Relaxed structures from a DFT study of interstitial Au in Zn4SeS3 (P-43m)

They can include metastable forms and reference structures, such as a clean host or a free molecule. Learned potentials proposed many of the starting structures, and made any amorphous part.

A periodic cell (AuS18Se6Zn24, charge +3), relaxed in r2SCAN with forces of up to 0.12 eV/Å left:
49
Lattice="-5.4591 -5.4591 5.4591 -5.4591 5.4591 5.4591 -5.4591 0 -10.9182" pbc="T T T"
Zn -6.811 1.275 -6.868
S -8.175 -2.469 -5.451
Se -5.347 0.004 -5.459
S -8.174 2.522 -5.446
Zn -12.299 4.042 -4.051
Zn -9.57 -3.703 -4.036
Zn -12.339 -1.379 -3.996
Zn -6.778 -1.268 -3.99
Zn -9.536 1.269 -4.022
S -10.826 2.778 -2.793
S -5.427 -2.657 -2.712
S -8.19 -0.002 -2.65
S -2.642 -0.01 -2.667
S -10.979 -2.678 -2.64
S -13.69 0.025 -2.563
S -5.347 2.618 -2.637
Zn -6.776 -3.972 -1.395
Zn -9.507 -1.415 -1.376
Zn -4.018 -1.372 -1.361
Zn -12.249 1.743 -1.416
Zn -9.467 4.075 -1.438
Zn -6.849 1.379 -1.336
S -8.175 -2.729 -0.002
Se -16.276 0.014 -0.01
Au -13.629 -0.018 0.025
Se -10.986 0.024 0.038
Se -5.441 -0.017 0.013
S -8.183 2.745 -0.017
Zn -9.408 -4.095 1.426
Zn -6.864 -1.372 1.387
Zn -4.031 1.383 1.358
Zn -6.863 4.073 1.393
Zn -12.172 -1.735 1.458
Zn -9.502 1.509 1.459
S -13.565 0.011 2.588
S -5.457 -2.663 2.735
S -8.236 -0.004 2.688
S -2.692 0.004 2.675
S -5.526 2.625 2.659
Zn -6.842 -3.952 4.028
Zn -4.109 -1.265 4.006
Zn -4.164 3.739 4.023
Zn -9.478 -1.383 4.083
Zn -6.926 1.372 4.054
S -8.159 -2.71 5.497
Se -10.902 0.001 5.467
Se -5.537 0.003 5.479
S -8.163 2.729 5.483
Zn -9.576 1.485 6.866

A periodic cell (AuS18Se6Zn24, charge +1), relaxed in r2SCAN:
49
Lattice="-5.4591 -5.4591 5.4591 -5.4591 5.4591 5.4591 -5.4591 0 -10.9182" pbc="T T T"
Zn -6.967 1.367 -6.812
S -7.96 -2.479 -5.753
Se -5.378 0.064 -5.552
S -8.197 2.749 -5.439
Zn -10.469 -4.001 -4.053
Zn -6.724 -1.305 -4.098
Zn -9.487 1.371 -4.098
S -8.133 -0.001 -2.791
S -2.726 -0.034 -2.804
S -10.858 2.735 -2.827
S -11.136 -2.55 -2.594
Zn -12.199 1.382 -1.527
Zn -14.933 -1.405 -1.417
Zn -9.407 -1.379 -1.441
Zn -4.03 -1.39 -1.422
Zn -6.814 1.387 -1.437
Zn -9.543 3.967 -1.383
S -8.125 -2.722 -0.063
Se -10.845 -0.009 -0.04
Se -5.434 -0.007 -0.03
S -8.148 2.691 -0.025
Au -13.519 1.288 1.246
Zn -9.427 -4.064 1.323
Zn -12.154 -1.535 1.358
Zn -6.849 -1.374 1.362
Zn -9.464 1.392 1.385
Zn -4.08 1.421 1.36
Zn -6.83 4.03 1.372
S -10.797 -2.811 2.708
S -5.499 -2.734 2.7
S -8.155 0.001 2.712
S -2.751 0.013 2.68
S -10.863 2.741 2.691
S -5.435 2.731 2.73
S -13.376 -0.265 2.919
Zn -6.964 -4.032 3.963
Zn -9.49 -1.389 4.02
Zn -4.165 -1.347 3.959
Zn -6.851 1.411 4.043
Zn -12.183 1.409 4.104
Se -5.644 5.356 5.324
S -8.191 -2.719 5.441
Se -5.47 0.001 5.449
S -8.221 2.692 5.437
Se -10.851 -0.038 5.48
Zn -6.979 -1.291 6.809
Zn -9.546 1.414 6.856
Zn -6.944 3.986 6.859
S -8.227 0.059 8.206

A periodic cell (AuS18Se6Zn24, charge -3), relaxed in r2SCAN:
49
Lattice="-5.4591 -5.4591 5.4591 -5.4591 5.4591 5.4591 -5.4591 0 -10.9182" pbc="T T T"
Zn -6.815 -1.341 -9.463
Zn -6.927 1.391 -6.877
S -8.258 -2.51 -5.614
Se -5.431 0.069 -5.478
S -8.219 2.748 -5.512
Se -10.828 -5.382 -5.318
Zn -6.801 -1.395 -4.071
Zn -4.03 1.365 -3.959
Zn -9.511 1.489 -4.044
Zn -9.159 -3.721 -3.655
S -11.272 -2.866 -2.965
S -8.067 0.17 -2.858
S -11 2.659 -2.679
S -5.283 -2.52 -2.593
S -2.678 0.003 -2.61
Zn -9.023 -1.951 -1.907
Zn -7.262 -3.733 -1.756
Zn -12.165 1.109 -1.376
Zn -6.883 1.49 -1.41
Zn -9.626 3.908 -1.282
Zn -4.025 -1.261 -1.21
Se -10.442 -0.601 -0.516
Se -5.538 0.086 0.104
S -8.216 2.674 0.101
S -8.012 -2.867 0.33
Au -12.05 1.192 1.138
Zn -12.162 -1.397 1.221
Zn -9.559 1.128 1.226
Zn -4.088 1.483 1.428
Zn -6.872 4.127 1.387
Zn -6.857 -1.385 1.545
S -10.896 -2.718 2.727
S -2.818 0.018 2.703
S -5.466 -2.721 2.828
S -13.728 -0.399 2.81
S -8.217 0.035 2.797
S -5.511 2.785 2.763
Zn -9.637 -1.321 4.079
Zn -4.186 -1.261 4.062
Zn -6.94 1.494 4.098
Zn -4.143 4.115 4.127
Zn -6.815 -4.072 4.185
S -8.303 -2.695 5.393
Se -11.034 0.101 5.397
Se -5.561 0.098 5.509
S -8.203 2.782 5.579
Zn -7.021 -1.36 6.817
Zn -9.622 1.403 6.867
S -8.289 0.012 8.197

A periodic cell (AuS18Se6Zn24, charge -2, atomic moments summing to 0.5 μB), relaxed in r2SCAN with forces of up to 0.13 eV/Å left:
49
Lattice="-5.4591 -5.4591 5.4591 -5.4591 5.4591 5.4591 -5.4591 0 -10.9182" pbc="T T T"
Zn -6.757 -1.35 -9.44
Zn -6.879 1.367 -6.821
Zn -9.538 4.078 -6.831
S -8.384 -2.51 -5.806
S -8.207 2.725 -5.475
Se -10.827 -5.4 -5.394
Se -5.512 -0.055 -5.398
Zn -6.916 -1.515 -3.973
Zn -4.065 1.348 -4.044
Zn -9.513 1.425 -4.05
Zn -9.323 -3.936 -3.948
S -11.067 -2.829 -2.833
S -8.148 0.059 -2.77
S -2.626 0.08 -2.688
S -10.975 2.631 -2.687
S -5.158 -2.484 -2.439
Zn -9.289 -1.755 -1.729
Zn -6.896 -4.036 -1.552
Zn -6.886 1.456 -1.411
Zn -12.35 1.322 -1.309
Zn -3.845 -1.191 -1.177
Zn -9.643 3.829 -1.225
Se -10.682 -0.354 -0.29
S -8.153 -2.849 0.024
Se -5.487 0.09 0.057
S -8.197 2.641 0.132
Zn -6.945 -1.382 1.333
Au -12.226 1.408 1.336
Zn -12.286 -1.365 1.359
Zn -4.077 1.504 1.391
Zn -6.869 4.093 1.389
Zn -9.658 1.359 1.451
S -5.528 -2.691 2.628
S -2.743 0.091 2.645
S -10.897 -2.74 2.715
S -8.21 0.007 2.739
S -5.487 2.772 2.755
S -13.787 -0.373 2.91
Zn -4.223 -1.224 3.833
Zn -9.544 -1.388 4.036
Zn -6.757 -4.012 4.102
Zn -6.915 1.444 4.068
S -8.198 -2.699 5.412
Se -10.932 0.017 5.421
Se -5.512 0.052 5.45
S -8.106 2.774 5.582
Zn -6.906 -1.377 6.844
Zn -9.54 1.41 6.846
S -8.238 -0.006 8.181

A periodic cell (AuS18Se6Zn24, atomic moments summing to 0.6 μB), relaxed in r2SCAN with forces of up to 0.11 eV/Å left:
49
Lattice="-5.4591 -5.4591 5.4591 -5.4591 5.4591 5.4591 -5.4591 0 -10.9182" pbc="T T T"
Zn -6.917 1.342 -6.895
Zn -9.517 4.046 -6.85
S -7.864 -2.514 -5.692
Se -5.384 0.053 -5.519
S -8.157 2.721 -5.482
Zn -10.511 -3.205 -4.858
Zn -9.466 1.409 -4.105
Zn -6.699 -1.317 -4.036
S -8.147 -0.007 -2.777
S -2.703 -0.037 -2.784
S -10.863 2.712 -2.79
S -11.075 -2.641 -2.664
S -5.355 2.642 -2.75
Zn -9.468 -1.435 -1.481
Zn -12.181 1.332 -1.483
Zn -4.014 -1.396 -1.408
Zn -6.827 1.381 -1.427
Zn -9.553 3.964 -1.362
S -8.137 -2.739 -0.076
Se -10.831 -0.052 -0.022
Se -5.431 -0.007 -0.029
S -8.152 2.68 -0.003
Zn -9.416 -4.072 1.342
Zn -6.867 -1.381 1.337
Au -13.699 1.289 1.314
Zn -12.187 -1.526 1.362
Zn -1.455 -1.429 1.44
Zn -9.476 1.37 1.398
Zn -4.047 1.378 1.395
Zn -6.822 4.027 1.373
S -5.529 -2.754 2.649
S -8.156 -0.015 2.726
S -10.843 2.722 2.726
S -5.431 2.717 2.71
S -2.809 -0.063 2.756
S -13.403 -0.288 2.927
Zn -6.873 -4.104 4.024
Zn -9.486 -1.427 4.032
Zn -6.859 1.441 4.039
Zn -4.236 -1.48 4.102
Zn -12.211 1.381 4.081
S -8.188 -2.749 5.457
Se -10.845 -0.043 5.472
Se -5.503 0.059 5.477
S -8.201 2.718 5.46
Se -5.529 5.368 5.453
Zn -6.969 -1.308 6.873
Zn -9.527 1.419 6.851
S -8.241 0.054 8.227

A periodic cell (AuS18Se6Zn24, charge +2, atomic moments summing to 0.8 μB), relaxed in r2SCAN:
49
Lattice="-5.4591 -5.4591 5.4591 -5.4591 5.4591 5.4591 -5.4591 0 -10.9182" pbc="T T T"
Zn -6.819 1.311 -6.862
S -8.173 -2.535 -5.451
Se -5.381 0.008 -5.449
S -8.172 2.587 -5.449
Zn -12.316 4.05 -4.054
Zn -9.568 -3.797 -3.993
Zn -12.331 -1.382 -4.038
Zn -6.794 -1.305 -4
Zn -9.521 1.312 -4.03
S -10.838 2.785 -2.782
S -10.968 -2.671 -2.653
S -5.435 -2.679 -2.709
S -13.67 0.027 -2.68
S -8.182 0.004 -2.672
S -2.669 -0.005 -2.691
S -5.364 2.646 -2.647
Zn -6.797 -4.001 -1.387
Zn -9.489 -1.407 -1.376
Zn -4.026 -1.379 -1.376
Zn -12.24 1.653 -1.446
Zn -9.475 4.071 -1.397
Zn -6.847 1.382 -1.343
S -8.17 -2.723 0.007
Se -16.332 0.019 -0.003
Au -13.632 -0.014 0.023
Se -10.929 0.026 0.026
Se -5.441 -0.016 0.011
S -8.18 2.734 -0.002
Zn -9.432 -4.08 1.416
Zn -6.856 -1.376 1.399
Zn -4.034 1.384 1.365
Zn -6.861 4.077 1.39
Zn -12.186 -1.629 1.494
Zn -9.502 1.479 1.457
S -5.451 -2.681 2.732
S -13.591 0.018 2.703
S -8.214 -0.002 2.711
S -2.7 0.008 2.695
S -5.514 2.648 2.668
Zn -6.842 -3.984 4.028
Zn -4.093 -1.302 4.019
Zn -4.155 3.838 3.988
Zn -9.48 -1.382 4.09
Zn -6.906 1.379 4.065
S -8.161 -2.724 5.482
Se -10.901 0.004 5.468
Se -5.5 0.01 5.472
S -8.169 2.735 5.473
Zn -9.551 1.461 6.864

A periodic cell (AuS18Se6Zn24, charge +1), relaxed in r2SCAN with forces of up to 0.11 eV/Å left:
49
Lattice="-5.4591 -5.4591 5.4591 -5.4591 5.4591 5.4591 -5.4591 0 -10.9182" pbc="T T T"
Zn -6.801 1.295 -6.848
S -8.21 -2.702 -5.439
Se -5.435 -0.066 -5.424
S -7.987 2.497 -5.192
Zn -9.513 -3.951 -3.965
Zn -6.868 -1.41 -4.021
Zn -9.533 1.27 -3.911
S -10.969 -2.703 -2.656
S -2.767 0.044 -2.711
S -5.517 2.712 -2.697
S -10.864 2.765 -2.738
S -8.199 -0.095 -2.634
Zn -4.091 -1.402 -1.459
Zn -6.885 -4.027 -1.373
Zn -6.888 1.372 -1.368
Zn -12.249 1.538 -1.356
Zn -9.485 4.06 -1.381
Zn -9.556 -1.425 -1.312
S -8.232 -2.756 0.038
Se -5.492 -0.077 -0.033
Se -10.964 0.021 0.007
S -8.209 2.71 0.011
Zn -4.066 1.291 1.329
Zn -9.577 -4.048 1.422
Zn -6.911 -1.406 1.398
Zn -9.545 1.391 1.408
Zn -6.967 4.154 1.359
Zn -12.303 -1.308 1.497
S -5.741 2.496 2.498
S -5.489 -2.7 2.735
S -8.296 -0.085 2.721
S -2.719 -0.051 2.711
S -10.936 2.701 2.731
S -13.679 0.047 2.763
Zn -6.962 -3.947 4.038
Zn -9.617 -1.416 4.085
Zn -4.074 -1.395 4.061
Zn -7.006 1.275 4.056
Au -4.187 2.631 4.166
S -8.19 2.767 5.383
S -8.272 -2.697 5.492
Se -10.947 0.035 5.481
Se -5.484 -0.021 5.472
Se -5.605 -5.25 5.59
Zn -9.575 1.546 6.764
Zn -6.864 3.978 6.847
Zn -6.873 -1.453 6.862
S -8.036 0.266 8.015
Zn -9.509 -0.403 9.471

A periodic cell (AuS18Se6Zn24, charge +1), relaxed in r2SCAN with forces of up to 0.11 eV/Å left:
49
Lattice="-5.4591 -5.4591 5.4591 -5.4591 5.4591 5.4591 -5.4591 0 -10.9182" pbc="T T T"
Zn -6.877 1.481 -6.92
S -8.549 -3.093 -5.813
Au -6.947 -1.507 -5.672
Se -10.884 -0.002 -5.481
Se -5.26 0.211 -5.546
S -8.156 2.751 -5.473
Zn -9.478 1.414 -4.122
Zn -9.575 -4.137 -3.98
Zn -12.289 4.055 -4.044
Zn -6.515 -1.045 -3.312
S -10.901 -2.687 -2.768
S -2.7 -0.012 -2.668
S -10.866 2.716 -2.75
S -8.239 0.143 -2.561
Zn -12.292 1.267 -1.553
Zn -9.565 -1.399 -1.354
Zn -9.444 4.046 -1.429
Zn -6.881 -4.079 -1.323
Zn -3.944 -1.388 -1.251
Zn -6.836 1.524 -1.279
S -8.22 -2.723 0.015
Se -10.926 0.041 0.014
Se -5.452 0.023 0.012
S -8.194 2.795 0.075
Zn -12.295 -1.385 1.384
Zn -6.899 -1.358 1.371
Zn -9.504 1.422 1.408
Zn -4.049 1.442 1.387
Zn -6.826 4.077 1.456
Zn -9.411 -3.957 1.596
S -5.537 -2.744 2.628
S -13.6 0.009 2.724
S -8.19 0.026 2.731
S -2.72 0.018 2.692
S -5.447 2.722 2.744
S -10.924 -2.682 2.768
S -10.796 2.693 2.92
Zn -4.184 -1.377 3.908
Zn -6.823 -4.049 4.068
Zn -9.496 -1.362 4.073
Zn -6.842 1.4 4.064
S -8.182 -2.738 5.419
Se -10.92 -0.016 5.479
S -8.131 2.692 5.527
Se -5.464 5.427 5.454
Zn -6.845 -1.425 6.775
Zn -9.524 1.383 6.859
S -8.193 -0.092 8.092
Zn -9.507 -1.399 9.504

A periodic cell (AuS18Se6Zn24, atomic moments summing to 0.7 μB), relaxed in r2SCAN:
49
Lattice="-5.4591 -5.4591 5.4591 -5.4591 5.4591 5.4591 -5.4591 0 -10.9182" pbc="T T T"
S -8.158 -0.192 -8.201
Zn -6.955 1.475 -7.03
Zn -9.495 -1.545 -6.869
Se -5.522 0.025 -5.566
Se -10.783 0.066 -5.572
S -8.15 -2.764 -5.44
S -8.107 2.717 -5.405
Zn -9.466 -4.115 -4.09
Zn -6.823 -1.386 -4.103
Zn -12.018 -1.295 -4.116
Zn -4.104 1.345 -4.133
Zn -9.447 1.402 -4.055
S -10.802 -2.751 -2.763
S -8.166 -0.035 -2.755
S -2.763 -0.04 -2.818
S -13.533 0.187 -2.76
S -10.85 2.738 -2.779
S -5.446 2.682 -2.768
Zn -4.041 -1.453 -1.493
Zn -6.88 1.41 -1.457
Zn -9.446 -1.438 -1.401
Zn -12.218 1.478 -1.387
Zn -9.527 4.108 -1.445
Zn -14.901 -1.398 -1.288
Se -5.52 -0.096 -0.116
Se -10.885 -0.034 -0.053
S -8.227 2.722 -0.1
S -8.173 -2.807 -0.024
Zn -9.509 1.394 1.317
Zn -6.925 4.025 1.305
Zn -6.893 -1.462 1.367
Zn -12.25 -1.396 1.404
Zn -4.357 0.96 1.6
S -5.439 -2.757 2.647
S -8.227 -0.028 2.626
S -13.602 -0.018 2.701
S -5.755 2.645 2.731
S -10.909 2.695 2.658
Zn -6.817 -4.164 3.91
Zn -9.523 -1.422 3.964
Zn -12.273 1.369 4.029
Zn -7.003 1.276 4.081
S -7.958 -2.612 5.119
Se -10.893 -0.054 5.43
S -8.221 2.712 5.41
Se -5.455 5.438 5.424
Zn -9.51 1.392 6.811
Zn -6.827 3.968 6.784
Au -8.75 -2.326 7.427

A periodic cell (AuS18Se6Zn24, atomic moments summing to 0.7 μB), relaxed in r2SCAN with forces of up to 0.17 eV/Å left:
49
Lattice="-5.4591 -5.4591 5.4591 -5.4591 5.4591 5.4591 -5.4591 0 -10.9182" pbc="T T T"
Zn -6.902 1.407 -6.923
S -8.236 -2.76 -5.62
S -8.195 2.773 -5.562
Se -5.416 0.055 -5.535
Zn -6.952 -1.288 -4.425
Zn -9.62 1.555 -4.197
Zn -9.446 -4.011 -4.036
Zn -4.104 1.313 -3.919
S -10.985 -2.753 -2.801
S -8.281 0.315 -2.822
S -10.965 2.776 -2.755
S -2.687 -0.027 -2.686
Au -7.453 -2.064 -2.195
Zn -12.323 1.376 -1.502
Zn -9.708 -1.413 -1.398
Zn -3.991 -1.428 -1.367
Zn -6.863 1.46 -1.436
Zn -9.512 4.014 -1.428
Se -5.488 -0.021 -0.054
Se -16.333 0.027 0.004
Se -10.96 0.031 -0.016
S -8.16 2.757 -0.018
S -8.251 -2.823 0.191
Zn -9.379 1.299 1.3
Zn -4.101 1.405 1.34
Zn -12.321 -1.444 1.35
Zn -6.848 -1.44 1.39
Zn -1.392 -1.335 1.384
Zn -6.867 4.042 1.419
S -5.447 -2.751 2.695
S -10.915 -2.699 2.724
S -13.649 -0.085 2.686
S -8.123 -0.032 2.723
S -2.766 0.023 2.68
S -10.595 2.593 2.729
S -5.461 2.719 2.716
Zn -9.484 -1.4 4.017
Zn -4.099 -1.375 3.973
Zn -6.818 -4.063 4.058
Zn -12.255 1.15 4.07
Zn -6.86 1.405 4.05
S -8.196 -2.753 5.408
Se -5.468 -0.009 5.419
Se -10.855 -0.067 5.505
S -8.13 2.734 5.49
Zn -6.884 -1.416 6.788
Zn -9.485 1.426 6.835
S -8.185 -0.019 8.119
Zn -9.54 -1.356 9.459

A periodic cell (AuS18Se6Zn24, charge -1), relaxed in r2SCAN:
49
Lattice="-5.4591 -5.4591 5.4591 -5.4591 5.4591 5.4591 -5.4591 0 -10.9182" pbc="T T T"
Se -5.525 -0.015 -10.847
Zn -6.769 -1.25 -9.163
S -8.061 0.532 -8.021
Zn -9.563 4.032 -6.778
Zn -6.706 1.741 -6.694
Zn -9.134 -1.057 -6.527
Se -5.458 0.022 -5.451
Se -10.915 0.045 -5.422
S -8.192 2.834 -5.32
S -8.131 -2.701 -5.204
Zn -12.305 -1.432 -4.059
Zn -9.551 -4.072 -4.006
Zn -9.474 1.422 -3.997
Zn -6.782 -1.346 -3.94
S -5.469 2.704 -2.769
S -10.818 -2.61 -2.727
S -2.829 -0.069 -2.707
S -8.126 0.056 -2.669
S -10.739 2.745 -2.625
Zn -12.63 1.72 -1.652
Zn -6.92 -4.018 -1.409
Zn -4.077 -1.493 -1.366
Zn -9.551 -1.237 -1.361
Zn -6.789 1.41 -1.327
Zn -9.428 4.065 -1.296
S -8.292 -2.711 -0.078
Se -11.065 0.125 -0.083
Se -5.4 -0.021 0.07
S -8.175 2.678 0.073
Zn -6.929 -1.455 1.327
Zn -9.502 -4.074 1.395
Zn -12.276 -1.289 1.441
Zn -9.601 1.355 1.369
Zn -4.05 1.513 1.425
Zn -6.92 4.043 1.466
Au -3.412 -2.317 2.349
S -5.829 -3.049 2.49
S -8.228 -0.058 2.639
S -5.488 2.758 2.748
S -13.671 0.012 2.771
S -10.929 2.695 2.758
Zn -6.846 1.3 3.93
Zn -9.509 -1.452 3.971
Zn -6.964 -4.147 4.103
S -8.24 2.502 5.247
Se -11.069 -0.178 5.307
S -8.198 -2.694 5.426
Zn -9.609 1.048 6.65
S -8.247 -0.138 8.175

A periodic cell (AuS18Se6Zn24, charge -1), relaxed in r2SCAN:
49
Lattice="-5.4591 -5.4591 5.4591 -5.4591 5.4591 5.4591 -5.4591 0 -10.9182" pbc="T T T"
Se -5.571 -0.061 -10.768
Zn -7.296 -1.864 -9.004
S -8.22 0.141 -8.126
Zn -6.853 1.492 -6.864
Zn -9.532 -1.33 -6.837
Zn -9.62 4.026 -6.677
Se -5.451 0.02 -5.508
S -8.209 -2.682 -5.4
Se -10.952 0.051 -5.394
S -8.173 2.712 -5.385
Zn -9.586 -4.053 -4.12
Zn -6.856 -1.353 -4.082
Zn -9.479 1.393 -4.012
S -5.453 -2.7 -2.801
S -2.727 0.136 -2.825
S -5.46 2.707 -2.798
S -10.896 -2.69 -2.735
S -8.139 0.012 -2.702
S -10.732 2.733 -2.642
S -13.66 -0.215 -2.543
Zn -4.083 -1.262 -1.566
Zn -6.897 -4.025 -1.499
Zn -12.356 1.504 -1.465
Zn -9.531 -1.347 -1.417
Zn -6.819 1.419 -1.385
Zn -9.414 4.109 -1.381
S -8.166 -2.69 -0.073
Se -10.933 0.039 -0.025
Se -5.415 0.007 -0.005
S -8.135 2.745 0.032
Zn -9.518 -4.005 1.288
Zn -12.309 -1.36 1.382
Zn -6.822 -1.426 1.354
Zn -9.513 1.395 1.35
Zn -4.01 1.451 1.369
Zn -6.877 4.048 1.532
S -13.663 0.042 2.659
S -8.171 -0.015 2.655
S -5.392 2.737 2.692
S -5.623 -2.675 2.877
Zn -6.768 1.355 3.946
Zn -9.501 -1.442 3.967
Zn -6.863 -4.116 4.17
S -7.843 3.111 5.029
Se -11.118 -0.186 5.285
S -8.203 -2.681 5.44
Au -9.463 1.533 5.395
Zn -6.896 -1.387 6.886
Zn -8.942 1.949 7.854

A periodic cell (AuS18Se6Zn24, charge -2, atomic moments summing to 0.5 μB), relaxed in r2SCAN:
49
Lattice="-5.4591 -5.4591 5.4591 -5.4591 5.4591 5.4591 -5.4591 0 -10.9182" pbc="T T T"
Se -5.47 -0.007 -10.859
Zn -6.797 -1.162 -9.193
S -7.956 0.601 -7.919
Zn -9.553 3.981 -6.795
Zn -9.131 -1.049 -6.625
Zn -6.625 1.804 -6.598
Se -10.902 0.01 -5.418
Se -5.437 0.023 -5.403
S -8.179 2.864 -5.281
S -8.152 -2.649 -5.224
Zn -12.299 -1.494 -4.071
Zn -9.52 -4.038 -4.01
Zn -9.493 1.438 -3.999
Zn -6.817 -1.342 -3.926
S -5.465 2.712 -2.763
S -10.785 -2.596 -2.708
S -2.833 -0.107 -2.674
S -8.137 0.082 -2.66
S -10.759 2.804 -2.662
Zn -12.826 1.877 -1.845
Zn -6.906 -4.015 -1.379
Zn -4.082 -1.534 -1.326
Zn -9.541 -1.211 -1.332
Zn -6.8 1.425 -1.307
Zn -9.443 4.079 -1.307
S -8.289 -2.715 -0.062
Se -11.086 0.146 -0.108
Se -5.407 -0.017 0.071
S -8.206 2.69 0.089
Zn -6.897 -1.491 1.337
Zn -9.477 -4.079 1.435
Zn -9.631 1.333 1.367
Zn -12.247 -1.245 1.455
Zn -3.998 1.431 1.482
Zn -6.923 4.023 1.477
Au -3.503 -2.163 2.147
S -5.837 -3.105 2.499
S -8.234 -0.098 2.613
S -5.494 2.709 2.742
S -13.66 0.039 2.788
S -10.943 2.696 2.764
Zn -6.829 1.221 3.912
Zn -9.504 -1.461 3.99
Zn -6.957 -4.188 4.119
S -8.258 2.396 5.195
Se -11.062 -0.187 5.33
S -8.208 -2.748 5.424
Zn -9.581 1.019 6.702
S -8.251 -0.226 8.149

A periodic cell (AuS18Se6Zn24, atomic moments summing to 0.7 μB), relaxed in r2SCAN with forces of up to 0.14 eV/Å left:
49
Lattice="-5.4591 -5.4591 5.4591 -5.4591 5.4591 5.4591 -5.4591 0 -10.9182" pbc="T T T"
S -8.098 0.34 -8.106
Zn -9.531 4.022 -6.821
Zn -6.748 1.586 -6.729
Zn -9.247 -1.076 -6.443
Se -10.91 -5.437 -5.447
Se -5.454 0.008 -5.432
Se -10.97 0.068 -5.38
S -8.197 2.777 -5.373
S -8.13 -2.716 -5.277
Zn -9.529 -4.061 -3.996
Zn -12.33 -1.452 -4.038
Zn -6.791 -1.359 -3.953
Zn -9.482 1.423 -3.988
Zn -12.19 4.086 -4.016
S -10.868 -2.668 -2.716
S -8.154 0.032 -2.682
S -2.798 -0.029 -2.719
S -10.836 2.747 -2.671
S -5.471 2.715 -2.749
Zn -12.444 1.523 -1.481
Zn -6.911 -4.021 -1.397
Zn -4.077 -1.431 -1.385
Zn -9.543 -1.308 -1.379
Zn -6.829 1.421 -1.349
Zn -9.483 4.069 -1.332
S -8.264 -2.711 -0.046
Se -5.436 -0.001 0.04
Se -11.003 0.062 -0.032
S -8.196 2.71 0.045
Zn -6.935 -1.405 1.343
Zn -9.513 -4.053 1.402
Zn -12.305 -1.348 1.436
Zn -9.576 1.389 1.389
Zn -4.078 1.489 1.411
Zn -6.913 4.064 1.438
Au -3.461 -2.177 2.331
S -5.786 -2.926 2.59
S -8.233 -0.019 2.68
S -5.483 2.765 2.733
S -13.665 0.002 2.765
S -10.922 2.71 2.768
Zn -6.844 1.339 3.941
Zn -9.527 -1.424 4.001
Zn -6.965 -4.129 4.118
S -8.163 2.643 5.3
S -8.215 -2.697 5.445
Se -11.017 -0.098 5.363
Zn -9.581 1.116 6.746
S -8.206 -0.087 8.204

A periodic cell (AuS18Se6Zn24, charge +1), relaxed in r2SCAN with forces of up to 0.20 eV/Å left:
49
Lattice="-5.4591 -5.4591 5.4591 -5.4591 5.4591 5.4591 -5.4591 0 -10.9182" pbc="T T T"
S -8.196 0.014 -8.163
Zn -6.893 1.454 -6.857
S -8.267 -2.759 -5.463
Se -5.57 -0.115 -5.525
S -8.213 2.778 -5.489
Zn -9.602 -4.057 -4.063
Zn -6.949 -1.486 -4.066
Zn -9.567 1.479 -4.128
Zn -4.347 0.651 -3.703
S -8.208 0.08 -2.857
S -10.957 -2.71 -2.734
S -10.945 2.737 -2.741
S -2.645 -0.171 -2.58
S -5.64 2.859 -2.573
Zn -9.58 -1.266 -1.572
Zn -12.377 1.448 -1.429
Zn -9.516 4.014 -1.428
Zn -4.082 -1.521 -1.291
Zn -6.962 1.275 -1.34
S -7.874 -2.404 -0.377
Se -0.046 -0.002 0.001
Se -10.952 0.06 -0.031
Se -5.37 0.075 -0.006
S -8.197 2.719 -0.012
Au -9.57 -2.489 1.132
Zn -1.429 -1.38 1.42
Zn -12.43 -1.316 1.357
Zn -6.767 -1.292 1.414
Zn -9.517 1.41 1.395
Zn -4.005 1.45 1.429
Zn -6.831 3.986 1.386
S -5.492 -2.705 2.735
S -13.728 0.024 2.725
S -8.186 0.041 2.743
S -10.911 2.723 2.707
S -5.446 2.72 2.741
Zn -12.285 1.305 3.973
Zn -6.866 -4.008 4.093
Zn -4.086 -1.377 4.069
Zn -9.511 -1.308 4.146
Zn -6.856 1.43 4.082
S -8.189 -2.68 5.462
Se -10.965 0.033 5.511
Se -5.475 0.017 5.456
S -8.192 2.682 5.534
Zn -6.872 -1.353 6.863
Zn -9.549 1.401 6.912
S -8.211 0.008 8.196
Zn -9.552 -1.36 9.508

A periodic cell (AuS18Se6Zn24, charge +1), relaxed in r2SCAN with forces of up to 0.12 eV/Å left:
49
Lattice="-5.4591 -5.4591 5.4591 -5.4591 5.4591 5.4591 -5.4591 0 -10.9182" pbc="T T T"
S -7.983 -0.125 -8.119
Zn -6.765 1.44 -6.822
S -8.171 -2.731 -5.475
S -8.148 2.74 -5.474
Se -10.887 -5.409 -5.431
Se -5.44 -0.009 -5.438
Zn -6.848 -1.412 -4.068
Zn -12.222 -1.333 -4.061
Zn -9.475 1.394 -4.106
Zn -12.171 3.956 -4.089
Zn -9.488 -4.016 -4.043
S -13.608 0.019 -2.761
S -8.216 -0.025 -2.781
S -10.899 -2.702 -2.737
S -2.786 0.112 -2.717
S -10.837 2.678 -2.731
S -5.508 2.755 -2.723
Zn -3.939 -1.464 -1.484
Zn -6.957 1.43 -1.486
Zn -6.857 -4.049 -1.397
Zn -9.523 -1.37 -1.395
Zn -12.294 1.411 -1.407
Zn -9.521 4.1 -1.428
Zn -14.853 -1.296 -1.335
Se -5.607 -0.192 -0.217
S -8.242 -2.757 -0.02
Se -10.922 0.01 -0.004
S -8.227 2.753 -0.008
Zn -3.218 1.155 1.161
Zn -9.588 -4.008 1.401
Zn -6.943 -1.466 1.399
Zn -12.326 -1.356 1.4
Zn -9.542 1.4 1.39
Au -5.589 1.543 1.436
Zn -6.983 4.201 1.366
S -5.424 -2.694 2.68
S -13.642 0.028 2.727
S -8.224 -0.013 2.735
S -10.909 2.726 2.729
S -5.749 3.106 3.07
Zn -6.745 -4.054 3.977
Zn -9.586 -1.394 4.05
Zn -4.052 -1.421 4.052
Zn -6.957 1.38 4.145
S -8.024 -2.628 5.335
Se -5.416 0.032 5.398
Se -10.923 0.009 5.468
S -8.22 2.748 5.524
Zn -9.524 1.39 6.867
